Calculated properties

compound  case  method  remark  ⁷¹Ga QCC (C_Q) [MHz]  EFG tensor asymmetry
a-Ga-Zn-O (cation ratio Ga:Zn = 2:1)  Ga atom (bonded to 6 O; to 5 O without the defect; 3.68 Å from the defect) at an O vacancy (charge +2; the missing O was bonded to 2 Ga and 1 Zn; nearest metals Zn at 1.7 Å, Ga at 2.2 Å, Ga at 2.6 Å, Ga at 3.1 Å and Zn at 3.1 Å)  r2SCAN meta-GGA  such values missed their lab check; a learned potential made the glass; includes a lasting rearrangement of the glass  26.0  0.45